Computed values

## amorphous TiO$_2$ with 4.1 OH/nm², reaction C5H7O2* + H2 → Hacac + H* at a full inhibitor layer of acetylacetone (enol) (bound by Hacac + OH* → C5H7O2* + H2O; 2.0 per nm²), cell footprint 1.46 nm²
HSE06-D3(BJ)//r2SCAN+rVV10 results
remark: r2SCAN+rVV10 missed its lab check on layers' densities and losses; one patch of a glass that a learned potential made
activation barrier from the adsorbed state: 1.58 eV
E$_{TS}$ relative to the separated reactants: 1.43 eV
E(adsorbed products) − E(separated reactants): 1.36 eV
reaction energy between isolated reactants and isolated products: 2.12 eV
energy cost of desorbing the volatile by-product: 0.76 eV

## the gas-phase dissociative electron attachment e⁻ + CHFClBr → CHFCl + Br⁻
r2SCAN-D4//ωB97X-D3(BJ) results
remark: not checked against measurements
minimum energy thermochemically required for the reaction at 0 K: -0.69 eV

## amorphous Al$_2$O$_3$ with 7.2 OH/nm², reaction O-H* + Mo(NMe2)4 → O-Mo(NMe2)3* + HNMe2 (Mo(NMe2)4 = tetrakis(dimethylamido)molybdenum) at a full inhibitor layer of bis(dimethylamino)dimethylsilane (bound by SiMe2(NMe2)2 + H* → SiC4H12N* + C2H7N; 1.8 per nm²), less one molecule per cell,, cell footprint 1.11 nm², gas pressure set to 10 Pa
transition-state theory on r2SCAN+rVV10 results
remark: not checked against measurements; an unconfirmed saddle; its electronic state is in doubt; one patch of a glass that a learned potential made; the slab has a lower form; with estimated vibrations
Arrhenius activation energy E$_a$ with the adsorbed state as initial state, T = 250 °C: 0.59 eV
log10 of the prefactor of the reaction from the adsorbed state in s⁻¹ at 250 °C: 13.1
log10(k/s⁻¹) from the adsorbed state at 250 °C: 7.4

## InSb in F-43m, in tension along [100], other stresses relaxed
DFT (PBEsol) results
true tensile stress σ at ε = 28.7%: 8.93 GPa
true tensile stress σ at ε = 30%: 8.59 GPa

## gaseous MoH2Cl2, name: dichlorodihydridomolybdenum
CCSD(T)//ωB97X-D3(BJ) results
remark: not checked against measurements; a ground state's spin is unsure
adiabatic IE with rearrangement upon ionization: 8.75 eV

## cleavage of the B–O bond in the borosilicate glass model cluster BF$_2$-OSi(OH)$_3$ by aqueous H$_3$PO$_4$, associative pathway, 3 additional explicit waters, etchant concentration 1 mol/L
ωB97M-V/SMD//B3LYP-D4 results
remark: this method missed its lab check; no saddle was found, so a constrained structure stands in for it
Gibbs free energy of the first transition state (B-O bond formation and H transfer) relative to the separated reactants at 25 °C: 16.1 kJ/mol
free energy of the third transition state (B-O bond breaking) with respect to the isolated reactants at 25 °C: 42.0 kJ/mol

## gas-phase dissociative electron attachment e⁻ + GeH3(iPr) → GeH2(iPr) + H⁻
r2SCAN-D4//ωB97X-D3(BJ) results
remark: not checked against measurements
minimum energy thermochemically required for the reaction at 0 K: 2.79 eV

## the gas-phase reaction GeH3I → GeH2 + HI
r2SCAN-D4//PBE0-D3(BJ) results
remark: not checked against measurements
ΔH$_{rxn}$ at 298 K: 239.4 kJ/mol

## TaSi2 in P6222, 0.2 at.% excess Ta
r2SCAN + transition-state theory with r2SCAN vibrations results
remark: this method missed its lab check on diffusion in compounds; a lower path may exist
Arrhenius activation energy of the c-axis mass-transport diffusion coefficient of Ta (not the tracer coefficient) at 300 °C: 1.67 eV
lg D of Ta parallel to c at 100 °C, mass-transport diffusivity rather than tracer diffusivity, D in cm² s⁻¹: -27.2
lg D of Ta parallel to c at 300 °C, mass-transport diffusivity rather than tracer diffusivity, D in cm² s⁻¹: -19.3
lg D of Ta parallel to c at 400 °C, mass-transport diffusivity rather than tracer diffusivity, D in cm² s⁻¹: -17.1
frequency factor D$_0$ for net transport of tantalum along c, as distinct from tracer diffusion: 2e-05 cm²/s
V$_a$ of D_Ta parallel to the c-axis (net-transport diffusivity, not tracer): 0.24 atomic volumes

## single-layer CuInP$_2$S$_6$ with the CuInP$_2$S$_6$ structure, under +1% biaxial strain, relaxed from a polar initial structure, polarization up
r2SCAN meta-GGA results
remark: not checked against measurements
VBM energy with the top-side vacuum level set to zero: -6.064 eV
conduction band minimum relative to the top vacuum level: -4.106 eV

## ZrO$_2$:Be (Pca2₁, 9.38% cation-site substitution, 4.69% of O sites vacant for charge balance), fully relaxed (zero stress), one Zr$_{29}$Be$_3$O$_{61}$ SQS realization, single ferroelectric domain, Voigt axes 1 ∥ long lattice vector and 3 ∥ P counted from fluorite
DFT-LDA results
remark: not checked against measurements; the polar phase is strongly distorted; a more distorted form of the stress-free polar phase is lower
piezoelectric modulus e$_{33}$: -0.02 C/m²
piezoelectric modulus e$_{31}$: 0.52 C/m²
piezoelectric modulus e$_{32}$: -0.26 C/m²
piezoelectric modulus e$_{15}$: 0.22 C/m²
piezoelectric modulus e$_{24}$: 0.64 C/m²

## an adlayer of SiH on Si-terminated Mo3Si(110), 1.35 nm² cell
r2SCAN+rVV10//rev-vdW-DF2 results
remark: not checked against measurements
mean formation energy per adsorbate at 0.7 per nm², against SiH$_4$(g) and H$_2$(g): -0.70 eV
mean formation energy per adsorbate at 3.0 per nm², against SiH$_4$(g) and H$_2$(g): -0.84 eV
mean formation energy per adsorbate at 5.9 per nm², against SiH$_4$(g) and H$_2$(g): -0.69 eV
mean formation energy per adsorbate at 8.9 per nm², against SiH$_4$(g) and H$_2$(g): -0.50 eV
mean formation energy per adsorbate at 11.8 per nm², against SiH$_4$(g) and H$_2$(g): -0.40 eV
mean formation energy per adsorbate at 13.3 per nm², against SiH$_4$(g) and H$_2$(g): -0.29 eV

## dimolybdenum nitride in I4$_1$/amd, no. 141, Ru dissolved, Δμ$_i$ ≤ 0 and vacancy E$_f$ ≥ 0 as the only bounds on the rich limits, no limits from other compounds
r2SCAN meta-GGA results
remark: not checked against measurements; the host's order may not be its lowest; the perfect host can distort, which makes this less sure; a lower, rearranged form of the interstitial may be missing; a lower, disordered structure isn't counted; this route is in doubt
equilibrium E$_a$ for interstitial diffusion from the ground-state site, Mo-rich: 6.11 eV
equilibrium E$_a$ for interstitial diffusion from the ground-state site, N-rich: 6.13 eV

## D022 tantalum trialuminide, J ∥ [100] on (001), single crystal, diffuse surfaces with p = 0, Strukturbericht D0_22
r2SCAN + a Boltzmann size-effect model results
remark: not checked against measurements; its bulk resistivity comes from a calculation that missed its lab check
square-wire resistivity at 295 K and 5 nm linewidth: 143 μΩ-cm
square-wire resistivity at 295 K and 10 nm linewidth: 85.2 μΩ-cm
square-wire resistivity at 295 K and 20 nm linewidth: 55.1 μΩ-cm

## wurtzite GaN in P63mc, vacancy of N, charge +2, spin 1/2, about C3v symmetry, nucleus: Ga with 4 N at 1.93 to 2.00 Å, 5.3 Å from the atom with the most spin, mean of 3 alike
r2SCAN on HSE06 geometries results
remark: this charge is never the stable one
nuclear quadrupole coupling constant (NQCC) of gallium-69: 17.0 MHz
∫(ρ↑ − ρ↓) dV over the atom's Voronoi cell: 0.003 electrons

## the gas-phase ligand exchange WF6 + BCl3 → WClF5 + BCl2F
transition-state theory with Eckart tunneling on r2SCAN-D4//ωB97X-D3(BJ) results
remark: not checked against measurements
log10(k$_∞$/cm³ molecule⁻¹ s⁻¹) at 100 °C: -24.5
log10(k$_∞$/cm³ molecule⁻¹ s⁻¹) at 200 °C: -22.2
log10(k$_∞$/cm³ molecule⁻¹ s⁻¹) at 300 °C: -20.7
log10(k$_∞$/cm³ molecule⁻¹ s⁻¹) at 400 °C: -19.7